| Crystal | Symmetry | System | experimental value | Method | Result |
|---|---|---|---|---|---|
| Hf6CoSi3 | Immm | - | - | r2SCAN meta-GGA | crystal density 11.31 g/cm³; signed distance to the hull of all other phases (positive above) 123 meV per atom; atomisation energy per atom 6.32 eV/atom; DOS at EF 0.76 per eV per atom |
| Mn-Ru-Pt compound MnRuPt₆ | Fm3̄m, #225 | - | - | r2SCAN meta-GGA | crystal density 18.39 g/cm³; signed distance to the hull of all other phases (positive above) 17 meV per atom; atomisation energy per atom 5.71 eV/atom; DOS at EF 0.92 per eV per atom |
| Cs4CdSb2 | R-3m | - | - | DFT (PBE) | crystal density 3.67 g/cm³; signed distance to the hull of all other phases (positive above) -69 meV per atom; atomisation energy per atom 1.74 eV/atom |
| Ca-La-Au compound Ca₄La₃Au₃ | P6₃mc, #186 | - | - | r2SCAN meta-GGA | crystal density 6.16 g/cm³; atomisation energy per atom 3.58 eV/atom; DOS at EF 0.85 per eV per atom |
| Ni-Ga compound Ni₅Ga₃ | Cmmm, #65 | - | - | r2SCAN meta-GGA | crystal density 9.08 g/cm³; signed distance to the hull of all other phases (positive above) -4 meV per atom; atomisation energy per atom 4.33 eV/atom; DOS at EF 0.48 per eV per atom |
| Te₂IBr | C2/m, #12 | - | - | r²SCAN+D4 | crystal density 5.11 g/cm³; signed distance to the hull of all other phases (positive above) 9 meV per atom |
| Ti₂N₂ClF | P2₁/m, #11 | - | - | r²SCAN+rVV10 | crystal density 3.35 g/cm³; atomisation energy per atom 5.79 eV/atom |
| HfNb3O6 | R-3 | no spin | - | DFT (PBE) | crystal density 6.47 g/cm³; atomisation energy per atom 7.26 eV/atom |
| NiPS₃ | C2/m, #12 | - | - | r²SCAN+rVV10 | crystal density 3.33 g/cm³; signed distance to the hull of all other phases (positive above) -63 meV per atom; atomisation energy per atom 3.97 eV/atom |
| LaPt2In | P63/mmc | - | - | r2SCAN meta-GGA | crystal density 12.13 g/cm³; signed distance to the hull of all other phases (positive above) 5 meV per atom; atomisation energy per atom 5.45 eV/atom; DOS at EF 0.49 per eV per atom |
| sodium beryllium arsenide (NaBe₄As₃) | P4/mmm, #123 | - | - | DFT (PBE) | crystal density 3.57 g/cm³; signed distance to the hull of all other phases (positive above) 10 meV per atom; atomisation energy per atom 3.32 eV/atom |
| δ-AuSn | P63/mmc | - | density = 11.74 g/cm³ (δ, NiAs type) | r2SCAN meta-GGA | crystal density 11.39 g/cm³; atomisation energy per atom 3.47 eV/atom; DOS at EF 0.32 per eV per atom |
| sodium phosphide (Na₃P₇) | R3c, #161 | - | - | r²SCAN+rVV10 | crystal density 2.05 g/cm³; signed distance to the hull of all other phases (positive above) 24 meV per atom; atomisation energy per atom 3.18 eV/atom |
| lithium niobium hydride (Li₂NbH₇) | P2₁/m, #11 | - | - | r2SCAN meta-GGA | crystal density 2.31 g/cm³; signed distance to the hull of all other phases (positive above) 28 meV per atom; atomisation energy per atom 2.87 eV/atom |
| CuCl | Fm-3m | - | CuCl (F-43m): cohesive energy = 142.7 kcal/mol; CuCl (nantokite, F-43m): density = 4.136 g/cm³ (synthetic) | r²SCAN+rVV10 | crystal density 5.11 g/cm³; signed distance to the hull of all other phases (positive above) 170 meV per atom; atomisation energy per atom 3.19 eV/atom |
| Ta-W-Os compound Ta₄W₄Os | C2/m, #12 | - | - | DFT (PBE) | crystal density 18.17 g/cm³; signed distance to the hull of all other phases (positive above) -8 meV per atom; atomisation energy per atom 8.48 eV/atom; DOS at EF 0.33 per eV per atom |